We ran r2SCAN on Zn replacing Ge (next to 4 Ni, 4 Pd and 1 Ti) in Ge2Ni2PdTi (#99) (1 out of 8) and found that its substitutional energy is 0.54 eV.
When a (001)-oriented surface of Br4Cl2HfIn2 (#12) (11.9 Å thick layer) is calculated with HISS, the CBM depth below vacuum is 3.19 eV.
When Sc substituting for Ti in Be12Ti (I4/mmm) (1 in 4) is calculated with r2SCAN, the density of states within about 0.4 eV of the Fermi energy is 0.185 states/eV per atom.
When a neutral Ti vacancy in Nb3TaTi (#2) (30-atom cell, chemical potentials of the pure elements) is calculated with BEEF-vdW (remark: doubtful: it includes the strain energy of another functional's geometry), the E_form is 2.84 eV.
We ran BEEF-vdW on ordered PbSe0.8Te0.2 (#71) (remark: doubtful: it includes the strain energy of another functional's geometry) and found that its enthalpy of formation is -0.54 eV atom⁻¹.
When CoTa2 (#140) is calculated with r²SCAN+rVV10, the density of states within about 0.4 eV of the Fermi energy is 0.859 states/eV per atom.
We ran PBEsol on a neutral O interstitial in TaRuPt2 (P4/mmm) (32-atom cell) and found that its density of states within about 0.4 eV of the Fermi energy is 0.573 states/eV per atom.
We ran PBEsol on C3Ta2Ti2 (#12) and found that its volume per atom is 11.8 Å³ per atom.
We ran PBEsol on BaO8Pb3V2 (#38) and found that its net magnetic moment μ is 0.12 μB per atom.
When CdCuSi2Ti3Zn2 (#38) is calculated with PET-MAD-S 1.6 (machine-learned potential), the θD^el is 405.6 K.
We ran r2SCAN on Nb2NiS6 (#12) and found that its density of states within about 0.4 eV of the Fermi energy is 0.154 states/eV per atom.
We ran LC-ωPBE on MgP4Si2Zn (#82) and found that its calculated widest DOS gap near the Fermi level EF is 6.374 eV and its calculated energy separation between the highest filled and lowest empty states is 6.374 eV.
We ran PET-MAD-S 1.6 (machine-learned potential) on Cs substituting for Ba (site 2 of 2) in Ba2Bi2O7 (Imma) (1 in 8) and found that its substitutional energy is 5.00 eV.
We ran HSE06 on a (11-20)-oriented surface of LuO2Rb (#194) (8.5 Å thick layer) and found that its CBM depth below vacuum is 0.81 eV.
We ran r2SCAN on the (010) surface of CrPt5 (Cmmm) (5.8 Å film) and found that its density of states within about 0.2 eV of the Fermi energy is 1.092 states/eV per atom, its spin polarization P close to the Fermi level is 25.02 % and its largest atomic spin magnetic moment is 3.056 Bohr magnetons.
We ran LAK on LiTiPtGa (P4/nmm) and found that its density of states within about 0.4 eV of the Fermi energy is 0.399 states/eV per atom.
We ran HLE16 on a (010)-oriented surface of Cu2In2MgS5 (#8) (7.9 Å thick layer) and found that its VBM depth below vacuum is 6.42 eV.
We ran PET-OMAD-S (machine-learned potential) on GeMgPdPt (#216) and found that its volume per atom is 15.0 Å³ per atom.
We ran PBEsol on a (100)-oriented surface of Br3ClGeRb2 (#71) (5.2 Å thick layer) and found that its surface energy σ is 0.12 J m⁻².
We ran vdW-DF2 on Co replacing Cu (12-fold site) in Cu4Hf3Si2 (#189) (1 out of 12) (remark: doubtful: it includes the strain energy of another functional's geometry) and found that its substitutional energy is -0.33 eV.
We ran PBEsol on Ti2ZnO (Cmcm) and found that its density of states within about 0.2 eV of the Fermi energy is 0.720 states/eV per atom, its modulus of rigidity (Hill average) is 81.95 GPa, its Young's modulus (Voigt–Reuss–Hill average) is 210.4 GPa, its Poisson's ratio (Voigt–Reuss–Hill average) is 0.284, its polycrystalline longitudinal elastic wave velocity vl is 6.728 km s⁻¹ and its transverse wave speed cT in a polycrystalline solid is 3.695 km s⁻¹.
We ran r2SCAN on Ga2In5Se2Te5 (#8) and found that its density of states within about 0.4 eV of the Fermi energy is 0.391 states/eV per atom.
We ran PBEsol on F2O2Rb (#12) (remark: without LO-TO splitting) and found that its highest-frequency Γ mode without LO–TO splitting is 1602 cm-1.
We ran PBEsol on a (111)-oriented surface of Fe3Sn (#221) (8.6 Å thick layer) and found that its largest atomic spin magnetic moment is 2.375 Bohr magnetons.
When IrMgNi2O6 (#146) is calculated with GAM, the calculated energy separation between the highest filled and lowest empty states is 0.000 eV.
When Hf substituting for Ti in TiW6 (R-3m) (1 in 4) is calculated with r²SCAN+SOC, the density of states within about 0.4 eV of the Fermi energy is 0.451 states/eV per atom.
We ran r2SCAN on Hg3Se2Te2Zn (#160) and found that its enthalpy of formation is -0.29 eV atom⁻¹.
We ran HSE06 on Ge substituting for In in Y6PtIn2 (P-62m) (1 in 6) and found that its density of states within about 0.4 eV of the Fermi energy is 0.950 states/eV per atom.
We ran PBEsol on a (100)-oriented surface of CaNiRuSi2 (#119) (5.9 Å thick layer) and found that its calculated bandgap energy is 0.00 eV.
We ran HLE16 on Lu replacing Ba in NiAs-type BaO (1 out of 18) (remark: doubtful) and found that its cell spin magnetic moment is 0.248 Bohr magnetons and its largest atomic spin magnetic moment is 0.011 Bohr magnetons.
When In2Ga2TeSe2S (Pm) is calculated with HSE06+D3(BJ) (remark: doubtful: it includes the strain energy of another functional's geometry), the energy of mixing ΔE_mix (reference states: In4TeSe2S and Ga4TeSe2S, both in space group Pm) is 20.04 meV/atom.
We ran r²SCAN+D3(BJ) on a neutral O interstitial in SnPt3SSe7 (P3m1) (48-atom cell) and found that its maximum host-atom displacement is 0.564 Å.